First-principles data

We ran PBEsol+DMFT on substitutional Y on the In site (6-fold site) in Ni2In3 in #164 (x_Y = 16.7%) and found that its largest long-lived d-shell local moment in the paramagnetic state is 0.045 μB and its largest instantaneous d-shell moment m_inst is 0.971 μB.
We ran PBEsol+DMFT on Co6Ga5Ge in #65 and found that its largest long-lived d-shell local moment in the paramagnetic state is 0.286 μB, its largest instantaneous d-shell moment m_inst is 1.370 μB and its quasi-particle mass in units of the bare band mass is 1.574.
We ran PBEsol+DMFT on substitutional Ag on the Rh site in ScRh2Pt in #123 (x_Ag = 6.25%) and found that its largest long-lived d-shell local moment in the paramagnetic state is 0.114 μB and its largest instantaneous d-shell moment m_inst is 1.240 μB.
When Cr2Ti3NbN6 in P3m1 is calculated with PBEsol+DMFT, the largest long-lived d-shell local moment in the paramagnetic state is 2.536 μB and the largest instantaneous d-shell moment m_inst is 2.840 μB.
We ran PBEsol+DMFT on Co3PdNi4 in R3m and found that its largest long-lived d-shell local moment in the paramagnetic state is 1.318 μB and its largest instantaneous d-shell moment m_inst is 1.792 μB.
We ran PBEsol+DMFT on substitutional Pd on the Ni site in CaNiN in #131 (x_Pd = 25%) and found that its largest long-lived d-shell local moment in the paramagnetic state is 0.377 μB and its largest instantaneous d-shell moment m_inst is 1.087 μB.
We ran PBEsol+DMFT on a neutral Mo monovacancy (site 1 of 3) in Hf2Ta3Mo3C8 in #1 (calculated in a cell of 32 atoms) and found that its largest long-lived d-shell local moment in the paramagnetic state is 0.108 μB and its largest instantaneous d-shell moment m_inst is 1.730 μB.
When MnCo3Al4 in #123 is calculated with PBEsol+DMFT, the largest long-lived d-shell local moment in the paramagnetic state is 2.248 μB and the largest instantaneous d-shell moment m_inst is 2.763 μB.
We ran PBEsol+DMFT on the (10-10) surface of Sc2Fe3Al in P63/mmc (4.3 Å film) and found that its largest long-lived d-shell local moment in the paramagnetic state is 2.282 μB and its largest instantaneous d-shell moment m_inst is 2.538 μB.
When Ti2VCN2 in I4/mmm is calculated with PBEsol+DMFT, the largest long-lived d-shell local moment in the paramagnetic state is 0.310 μB, the largest instantaneous d-shell moment m_inst is 1.789 μB and the quasi-particle mass in units of the bare band mass is 1.296.
We ran PBEsol+DMFT on substitutional H on the O site (site 3 of 4) in lanarkite-type Pb2MoO5 (on 1 of 20 sublattice sites) and found that its largest long-lived d-shell local moment in the paramagnetic state is 0.848 μB and its largest instantaneous d-shell moment m_inst is 1.698 μB.
We ran PBEsol+DMFT on a neutral Cu vacancy in LuCu2O4 in I41/a (28-atom cell) and found that its largest long-lived d-shell local moment in the paramagnetic state is 0.540 μB and its largest instantaneous d-shell moment m_inst is 0.874 μB.
When substitutional Cl on the O site (4-fold site) in SrNi2As2O8 in #148 (on 1 of 32 sublattice sites) is calculated with PBEsol+DMFT, the largest long-lived d-shell local moment in the paramagnetic state is 1.872 μB and the largest instantaneous d-shell moment m_inst is 1.907 μB.
When LiMnZrS4 in Imma is calculated with PBEsol+DMFT, the largest long-lived d-shell local moment in the paramagnetic state is 4.052 μB and the largest instantaneous d-shell moment m_inst is 4.168 μB.
We ran PBEsol+DMFT on Rh8FeCo in #65 and found that its largest long-lived d-shell local moment in the paramagnetic state is 2.154 μB and its largest instantaneous d-shell moment m_inst is 2.580 μB.
We ran PBEsol+DMFT on the (110) surface plane of HfRhCoGa in #216 (film 6.5 angstroms in thickness) and found that its largest long-lived d-shell local moment in the paramagnetic state is 0.230 μB, its largest instantaneous d-shell moment m_inst is 1.448 μB and its quasi-particle mass in units of the bare band mass is 1.216.